Calculated properties

Sc$_2$SeTe$_2$ (R$\bar{3}$m)
functional: MACE-MPA-0 (machine-learned potential)
remark: doubtful: it includes the strain energy of another functional's geometry
ΔH$_f$: -1.33 eV per atom

InBN$_2$ (P$\bar{6}$m2)
functional: DFT-LDA
ΔH$_f$: 0.99 eV per atom

PbZnTe2 (P3m1)
functional: PET-OMat-S (machine-learned potential)
ΔH$_f$: -0.33 eV per atom

Sr3SnTi2O9 (Cmmm)
functional: DFT (PBEsol)
ΔH$_f$: -2.94 eV per atom